Calculated properties

## trigonal KLiFe2Br8 (potassium lithium iron bromide) (space group P-3, trigonal)
r2SCAN+U+rVV10 results
largest spin moment within a sphere: 3.88 μB

## monoclinic Tc2Cl8F (space group C2/m, monoclinic)
r2SCAN+rVV10 results
largest spin moment within a sphere: 1.43 μB

## hexagonal ZrCo6As4 (zirconium cobalt arsenide) (space group P-6m2, hexagonal)
DFT-r2SCAN results
largest spin moment within a sphere: 1.01 μB

## CaV4O10 (space group Pmm2)
r2SCAN+U results
largest spin moment within a sphere: 0.69 μB
best other order less best altermagnet: -2.5 meV per magnetic atom

## monoclinic Sc-Ni-Ag compound Sc8Ni2Ag (space group C2/m, monoclinic)
DFT-r2SCAN results
largest spin moment within a sphere: 0.43 μB

## monoclinic K3AgPu2Se6 (potassium silver plutonium selenide) (space group C2/m, monoclinic)
r2SCAN+rVV10 results
largest spin moment within a sphere: 4.20 μB

## orthorhombic RhUS3 (rhodium uranium sulfide) (space group Pnma, orthorhombic)
DFT-r2SCAN results
largest spin moment within a sphere: 1.97 μB
best other order less best altermagnet: -15 meV per magnetic atom

## hexagonal Nb7Fe6B8 (niobium iron boride) (space group P6/m, hexagonal)
DFT-r2SCAN results
largest spin moment within a sphere: 1.83 μB

## monoclinic RuV2Te6 (ruthenium vanadium telluride) (space group C2/c, monoclinic)
r2SCAN+rVV10 results
largest spin moment within a sphere: 1.83 μB
best other order less best altermagnet: -84 meV per magnetic atom

## orthorhombic Sc6AlSi2 (scandium aluminum silicide) (space group Immm, orthorhombic)
DFT-r2SCAN results
largest spin moment within a sphere: 0.16 μB

## monoclinic LiSrGdSe3 (lithium strontium gadolinium selenide) (space group C2/m, monoclinic)
r2SCAN+rVV10 results
largest spin moment within a sphere: 6.98 μB

## TlSrMnCl5 (space group C2/c)
r2SCAN+U+rVV10 results
largest spin moment within a sphere: 4.35 μB